Simulation summary

* MoWTa₂P₄ (space group P6̄m2), (112̄0) facet, 4.9 Å film: r2SCAN+rVV10 WF 4.62 eV
* CoNi<sub>5</sub> (space group P4/mmm), (110) slab, 5.2 Å film: r2SCAN+SOC WF 4.92 eV
* gallium (Ga) (space group Cmcm), (110) slab, 10.5 Å film: DFT-PBEsol WF 4.19 eV [measured: Ga (orthorhombic, Cmce): work function 4.2 eV]
* ScMoC2 (space group P63/mmc), (11-20) surface, 6.2 Å film: DFT (r2SCAN) WF 3.67 eV
* SrPdNiGa<sub>5</sub> (space group Imm2), (010) slab, 17.8 Å film: DFT (LDA) WF 3.92 eV
* CaCo<sub>2</sub>Si<sub>2</sub>, thin film exposing the (100) face, about 10 Å thick: HISS WF 4.07 eV
* Pd7In3 (space group C2/m), (010) surface, 8.2 Å film: r2SCAN+SOC WF 4.49 eV
* ZrTaC<sub>2</sub> (space group Pmmn), (010) slab, 4.6 Å film: DFT (r2SCAN) WF 3.00 eV
* VPd<sub>2</sub>NiGe<sub>2</sub> (space group P-4m2), (001) slab, 19.9 Å film: DFT-PBEsol WF 4.72 eV
* YPtP (space group P-6m2), (11-20) slab, 10.2 Å film: v2-sregTM WF 4.12 eV
* MgHf<sub>5</sub>N<sub>6</sub> (space group C2/m), (010) slab, 14.2 Å film: DFT-PBEsol WF 3.20 eV
* NaLiNb<sub>2</sub>Se<sub>4</sub> (space group P-3m1), (10-10) slab, 12.1 Å film: DFT-PBEsol WF 4.25 eV
* WMoCr, (100) film, about 9 Å thick (on the ordered crystal's own axes): DFT (r2SCAN) WF 4.06 eV
* CuInSn2 (space group P4/mmm), (110) surface, 4.5 Å film: DFT (r2SCAN) WF 4.49 eV
* ordered Hf<sub>0.5</sub>Zr<sub>0.5</sub>B<sub>2</sub> (space group P6/mmm), (11-20) slab, 9.4 Å film: DFT (r2SCAN) WF 4.10 eV
* Ta<sub>3</sub>W<sub>3</sub>Mo<sub>2</sub> (space group Immm), (010) slab, 11.3 Å film: DFT (r2SCAN) WF 4.79 eV
* Cu<sub>5</sub>Sb, thin film exposing the (010) face, about 8 Å thick, with Bi for the outermost Sb: DFT-PBEsol WF 4.23 eV
* La<sub>2</sub>Al<sub>2</sub>Ge (space group Cmcm), (100) slab, 8.2 Å film: DFT-PBEsol (remark: doubtful: the cells may differ in a second way, such as a distortion that only some of them made, so their differences needn't come from the stated change) WF 3.23 eV
* TiCoAl (space group P63/mmc), (10-10) surface, 7.2 Å film: DFT-PBEsol WF 3.38 eV
* Pt<sub>5</sub>Cu<sub>6</sub>Zn (space group Immm), (001) slab, 17.1 Å film: hybrid DFT (HSE06) WF 5.10 eV
* Sc<sub>5</sub>Ag<sub>4</sub>In (space group P4/mmm), (110) slab, 9.6 Å film: DFT (r2SCAN) WF 3.74 eV
* Zr<sub>3</sub>CoGe<sub>2</sub> (space group Pnma), (001) slab, 15.6 Å film: r2SCAN+rVV10 WF 4.13 eV
* Na<sub>2</sub>TcI<sub>6</sub> (space group R-3), ultrathin sheet, 1 layer: r2SCAN+rVV10 WF 5.95 eV
* CoNiCu (space group P4mm), (110) slab, 5.2 Å film: DFT-PBEsol WF 4.89 eV